Computed values

layered hexagonal AlN (space group P6<sub>3</sub>/mmc, No. 194), neutral lithium interstitial (Li<sub>i</sub>), N-rich environment, 32 atoms per supercell | DFT (LDA) (remark: doubtful: it includes the strain energy of another functional's geometry) | formation energy: 3.67 eV
tetragonal KZnBi intermetallic (space group P4/nmm, No. 129), neutral zinc-on-bismuth antisite defect (ZnBi), 24-atom host supercell, chemical potentials taken from the elemental phases | DFT-PBEsol (remark: doubtful) | formation energy: 1.24 eV
monoclinic C<sub>2</sub>Hf<sub>3</sub>N<sub>3</sub>Zr<sub>2</sub> (space group Cm, No. 8), neutral hafnium vacancy (VHf) (site 3 of 3), 30-atom host supercell, chemical potentials taken from the elemental phases | DFT-r2SCAN (remark: doubtful: it includes the strain energy of another functional's geometry) | formation energy: 4.38 eV
rhombohedral Ge<sub>3</sub>N<sub>8</sub>Zr<sub>3</sub> (space group R3, No. 146), neutral nitrogen vacancy (VN) (next to 3 Ge), 28-atom host supercell, chemical potentials taken from the elemental phases | DFT (LDA) (remark: doubtful: it includes the strain energy of another functional's geometry) | formation energy: 2.47 eV
beta-BW (space group Cmcm, No. 63), neutral boron vacancy (VB), W-rich environment, 28 atoms per supercell | DFT-PBEsol | formation energy: -0.36 eV
trigonal ordered NbS<sub>1.5</sub>Se<sub>0.5</sub> (space group P3m1, No. 156), neutral niobium vacancy (VNb) (next to 3 S and 3 Se), 24-atom host supercell, chemical potentials taken from the elemental phases | PET-MAD-S 1.6 (machine-learned potential) (remark: doubtful: it includes the strain energy of another functional's geometry) | formation energy: 5.00 eV
rhombohedral Mg<sub>3</sub>Zn<sub>4</sub>O<sub>7</sub> (magnesium zinc oxide) (space group R3m, No. 160), neutral zinc vacancy (VZn) (site 2 of 4), 42-atom host supercell, chemical potentials taken from the elemental phases | vdW-DF-cx (remark: doubtful: it includes the strain energy of another functional's geometry) | formation energy: 6.24 eV
rhombohedral ordered Ga<sub>0.5</sub>Al<sub>0.5</sub>Sb (space group R3m, No. 160), neutral antimony vacancy (VSb) (next to 1 Al and 3 Ga), 28-atom host supercell, chemical potentials taken from the elemental phases | DFT-PBE (remark: doubtful) | formation energy: 2.80 eV